Computed values

Calculations on O_i in ZnGaInO4 (P2/m, no. 10) (no cation disorder, net spin moment per supercell 0 μB in charge state +2 and 1 μB in charge state +1) with DD-r²SCAN yield a mass-weighted displacement ΔQ between charge states +2 and +1 of 9.40 amu^½ Å and a max. atomic displacement, +2/+1 of 0.96 angstrom.
With LAK ΔSCF on r²SCAN geometries, we obtain for a Zn atom (neighbours O at 1.94, 1.94 and 1.96 Å; H at 1.74 Å; nearest metal Zn at 3.14 Å; 1.74 Å from the defect) at an O vacancy holding one H (charge +1; as H on metal; the missing O was bonded to 1 In, 2 Ga and 1 Zn; nearest metals Zn at 1.9 Å, In at 2.0 Å, Ga at 2.4 Å, Ga at 2.9 Å and Ga at 3.2 Å) in amorphous 1:2:1 indium-gallium-zinc oxide (remark: not checked against measurements; a learned potential made the glass; includes a lasting rearrangement of the glass; without the cell's charged background, about 0.2 eV higher per unit of positive charge) a zinc 2p core-level binding energy minus its mean value in the film without defects of -0.29 eV.
Calculations on the (N_i + Ti_Hf) complex in monoclinic HfO2 (charge +1, C1 symmetry, atom: the defect's N, with 2 O, 1 Ti and 2 Hf as neighbours) with r2SCAN yield a largest eigenvalue of the on-site force-constant matrix (all other atoms held fixed) of 27.1 eV/Å², a self-force constant along the middle principal axis with the rest of the lattice frozen of 17.9 eV/Å² and a minimum principal value of the onsite force-constant tensor Φ_ii (all other atoms clamped) of 13.6 eV/Å².
Calculations on one H2 molecule in densified SiO2 glass (site of lowest insertion energy in one supercell, nearest atom of the unperturbed glass 2.64 Å from its center, tightest contact H–O 2.47 Å, thermal motion neglected) with r²SCAN+rVV10 (remark: the glass is a bond-switching model) yield a harmonic wavenumber ν̃ of the highest-frequency guest mode in a rigid glass matrix of 4370 cm-1, a 2nd highest harmonic vibrational wavenumber of the guest in the rigid glass of 490 cm-1, a guest harm. vib. freq. (3rd highest, glass fixed) of 470 cm-1, a 4th highest harmonic normal-mode frequency of the gas species with the glass network fixed of 360 cm-1, a 5th highest harmonic normal-mode frequency of the gas species with the glass network fixed of 320 cm-1 and a 6th highest harmonic normal-mode frequency of the gas species with the glass network fixed of 270 cm-1.
With rev-vdW-DF2//r²SCAN+rVV10, we obtain for the reaction Al* + F* + CH4(g) → Al(CH3)* + HF(g) at the added Al atom (originally bonded to 5 F) on alpha-AlF3 (01-12) slab with one surplus AlF3 formula unit on the surface (1.92 nm² slab cell) (remark: not checked against measurements) a reaction energy ΔE for taking up the ligand of 1.73 eV.
Calculations on the elementary step CF2O* + * → CF2* + O* on Ru(0001) with RPBE//rev-vdW-DF2 (remark: not checked against measurements) yield a Δ_rE for separately adsorbed species of -0.44 eV.
With ωB97X-D3(BJ), we obtain for gaseous LaH(OMe)2 (name: hydridodimethoxolanthanum) a La–H distance (center to ligand) of 2.184 angstrom, a La–O distance (center to ligand) of 2.165 angstrom, a H–La–O valence angle of 112 deg and an O-La-O bond angle of 116 deg.
With r²SCAN+rVV10, we obtain for a surface Si atom (bonded to H and 3 Si; 0.2 Å below the adsorbate-free surface's top heavy atom) beside reacted HBr (split into Br (on Si) and H (on Si)) on bare Si(100) in the p(2×2) buckled-dimer reconstruction (areal coverage of 0.85 per square nanometer) (remark: other products may be lower) a bonded Si–H distance of 1.49 angstrom, a shortest Si–Si bond length of 2.36 angstrom and a longest Si-Si bond distance of 2.41 angstrom.